First-principles data

formula & system & functional & remark & Mo 3d5/2 core-level shift vs. Mo bonded to 6 C in gaseous molybdenum hexacarbonyl (adsorbate-free surface work function added) [eV] & initial-state part of the Mo 3d5/2 shift (relative to Mo bonded to 6 C in gaseous hexacarbonylmolybdenum, after adding the adsorbate-free surface's work function) [eV] & final-state (screening) part of the Mo 3d5/2 shift (relative to Mo bonded to 6 C in gaseous hexacarbonylmolybdenum, after adding the adsorbate-free surface's work function) [eV] \\
\hline
clean Cu(100) & Mo atom (bonded to 6 C) of intact adsorbed Mo(CO)6, surface coverage 0.99 nm⁻² & r2SCAN ΔSCF on r2SCAN+rVV10 geometries & not checked against measurements; at best metastable, as a reacted form is lower; less sure for a transition metal in a compound & -1.80 & 0.64 & -2.44 \\